Calculated properties

At the r2SCAN molecular dynamics level, the recoil ejection of SiHCl from the surface of (100) face of Si0.5Ge0.5, 2×1 reconstructed and covered with one hydrogen per dimer atom, after gaining 3.3 HCl units per square nanometer (5.953 eV of recoil energy imparted along the outward normal to the entire SiHCl moiety, attached via 2 Si–Ge bonds with its Si lying 3.49 Å beneath the topmost atom, 1.22 nm² simulation cell, 0 K, single run) shows a SiHCl height at 244 fs relative to its initial position of 3.50 angstrom.

According to ωB97M-V without VV10//ωB97X-D3(BJ), gaseous AlMe2(iPr-amd) (name: (N,N'-diisopropylacetamidinato)dimethylaluminium) (remark: not checked against measurements) has an orientationally averaged static electronic polarizability of 24.5 Å³.